Crystal  Symmetry  Theory  Remark  Result
KLaSe2  P-3m1  G0W0+BSE  doubtful  binding energy of the lowest zero-momentum exciton 0.583 eV; lowest dipole-allowed exciton energy 3.515 eV; refractive index at 589 nm including excitonic effects 2.371
Al2Se3  Cc  r2SCAN  without LO-TO splitting  top zone-centre optical mode 425 cm-1